Computed values

DFT-PBEsol gives ZrO2 in P42/nmc (remark: doubtful) a hole conductivity effective mass (directional harmonic mean) of 1.543 m₀. PET-OMat-S (machine-learned potential) predicts that GeSi14C in #156 has a formation energy from the elements of 0.14 eV/atom. Stillinger-Weber (force field) gives HgZn3S2Se2 in #156 a G_Hill of 27.91 GPa, a Hill-averaged Young's modulus of 74.44 GPa, an elastic tensor component C11 of 113.6 GPa, an elastic tensor component C12 of 55.28 GPa, an elastic tensor component C13 of 53.37 GPa and an elastic tensor component C33 of 120.0 GPa. PBE+D3(BJ) predicts that WSeTe in #186 (under uniaxial strain of +2% in the [11-20] direction) has a calculated band gap of 0.68 eV. LDA+U predicts that MoOS in P4/nmm has an average volume per atom of 13.6 Å³/atom. DFT-PBE gives ordered PbS0.5Te0.5 in #123 an average volume per atom of 31.6 Å³/atom. Stillinger-Weber (force field) gives Cd4ZnSe4Te in #160 (under uniaxial strain of -1% in the [0001] direction) a strain-induced change in total energy of 0.660 meV per atom and a tension-positive uniaxial stress of -0.766 GPa. DFT-PBEsol gives PbCuPF in #123 a θD from elastic constants of 262.5 K. DFT (r2SCAN) gives Pb2ZrNbO6 in #123 (starting from the P4/mmm structure) an a-axis length of 4.111 angstrom, a lattice constant c of 8.227 angstrom, a calculated density of 8.296 g cm⁻³, an avg. NN distance rNN of 2.210 angstrom and a minimum distance from Pb to any other atom of 2.906 angstrom. DFT-PBEsol predicts that VOF in Pnma has a magnetization M of 0.67 μB/atom. DFT-PBEsol predicts that titanium orthosilicate (TiSiO4) in #20 (keeping the GeSiO4 lattice) has a hole conductivity effective mass (directional harmonic mean) of 2.829 m₀. PET-MAD-S 1.6 (machine-learned potential) gives Ta2NbWS8 in #2 (remark: without LO-TO splitting) an ω_max(Γ) of 445 cm-1.